Computed values

| compound | space group | case | functional | remark | result |
|---|---|---|---|---|---|
| gaseous Rh(PF3)2⁺ | - | singlet, cation of: bis(trifluorophosphine)rhodium | ωB97X-D3(BJ) | - | Rh–P distance (center to ligand) 2.121 angstrom; P–Rh–P valence angle 88 deg |
| gaseous LaF | - | - | r2SCAN-D4//PBE0-D3(BJ) | - | energy of the triplet relative to the singlet -0.2 kJ mol⁻¹ |
| monoclinic InGaZnO₄ | P2/m | Hf-for-In substitution neighboring a native O interstitial, Ga and Zn ordered in rows, charge +2, spin 1/2, on the In site with 6 O at a mean 2.19 Å, about Cs symmetry, nucleus: In with 6 O at 2.09 to 2.27 Å, 2.98 Å from the atom with the most spin, mean of 2 alike | DD-PBE0 on HSE06 geometries | the isotropic part lacks core polarization | isotropic hyperfine coupling constant a_iso for ¹¹⁵In -41.1 MHz; axial component of the ¹¹⁵In hyperfine tensor, (A∥ − a_iso)/2 6.92 MHz |
| GaAs(110), with one OH on each top Ga and one H on each top As | - | etch step *Ga + *AsH + HF(g) + HF(g) → *Ga-F + *AsH-H + HF(g) (HF splitting its H-F bond over Ga and AsH, with a second HF as the proton's relay), 1.35 nm² cell | ωB97M-V//r2SCAN+rVV10 | not checked against measurements; a better way to the gas may need less; the surface is metastable, as it has a lower form | Ea,overall (largest rise from any state to a later one, incl. desorption) 2.55 eV |
| appearance of O⁺ from gaseous RuO₄ under electron impact (co-products: RuO₃ + 2 e⁻) | - | - | CCSD(T)//ωB97X-D3(BJ) | not checked against measurements; some of this molecule's thresholds have a large triples correction | Eth (thermochemical, 0 K) 17.39 eV |
| amorphous AlOF | - | reaction AlI3* → Al vacancy + AlI3(g) at a top Al atom (originally bonded to 4 F and 2 O), in a rebuilt form of the surface, 1.39 nm² cell | rev-vdW-DF2//r2SCAN+rVV10 | not checked against measurements; a state may be metastable; one site of one small amorphous model | energy to desorb the etch product 3.03 eV |
| electron-induced cleavage of a free Al(CF₃)Cl molecule into neutral AlCl, the CF₃⁺ fragment ion and 2 outgoing electrons | - | - | ωB97M-V//ωB97X-D3(BJ) | not checked against measurements | Eth (thermochemical, 0 K) 10.09 eV |
| monoclinic (P21/c) ZrO2 with La on 12.5% of the cation sites and compensating vacancies on 3.12% of the O sites, with the dopants filling adjacent cation planes in turn, normal to the polar phase's a axis | - | stress-free, Zr28La4O62 cell | r2SCAN+rVV10 | - | mean static k value at fixed strain 21.6; lowest principal static κ at fixed strain 18.1; second-largest principal static permittivity at constant strain 22.6; largest principal static relative permittivity ε^S 24.3 |